Computed values

Pb2V5O12 (P2/c) by r²SCAN+U → main component Vzz of the EFG tensor at Pb -13.4 ×10²¹ V/m², η of the EFG at Pb 0.49
VWCr intermetallic (I4mm) by DFT-r2SCAN → main component Vzz of the EFG tensor at V 0.10 ×10²¹ V/m², η of the EFG at V 0.00, magnitude of e²qQ/h at the V site 0.126 MHz, highest NQR transition frequency for V 0.027 MHz, main component Vzz of the EFG tensor at W 1.20 ×10²¹ V/m², η of the EFG at W 0.00